Simulation summary

[DFT-LDA] Y2ScGe2 [P4/mbm], (100) slab, 10.9 Å thick layer: computed bandgap energy = 0.00 eV
[BEEF-vdW] Fe2Pt2Ni3 [I4/mmm], (101) slab, 7.8 Å thick layer (remark: doubtful: it includes the strain energy of another functional's geometry): E_surf = 2.07 J m-2
[r²SCAN] VFe4Al3 [P4/mmm], neutral Fe vacancy (8-fold site), 32-atom host supercell, chemical potentials taken from the elemental phases (remark: doubtful): ΔEf = 0.07 eV
[SCAN+rVV10] TlCuHfS3 [Cmcm], Br-on-S substitution (3-fold site), 1 out of 18 (remark: doubtful): computed widest band gap in the vicinity of the Fermi level = 1.014 eV
[GGA-PBEsol] PbFCl-type yttrium fluorosulfide, (100) slab, 9.3 Å thick layer: electron affinity χ = 3.58 eV
[SevenNet-0 (machine-learned potential)] FeNi6 [R-3], (11-20) surface, 9.8 Å film: E_surf = 2.14 J m-2
[r²SCAN] B2 RuAl [Pm-3m], Zr substituting for Al, 1 in 16: a = 3.003 Å, average of the 8 shortest interatomic distances from the doping site = 2.669 Å, atomic volume change ΔΩ/Ω0 = 2.039 %
[r²SCAN] Ti3NbCo2 [P4/mmm]: DOS near EF (about ±0.4 eV) = 1.018 states/eV per atom, G_VRH = 52.98 GPa, VRH Young's modulus = 144.0 GPa, second-order elastic constant C11 = 250.2 GPa, second-order elastic constant C12 = 147.4 GPa, second-order elastic constant C13 = 139.4 GPa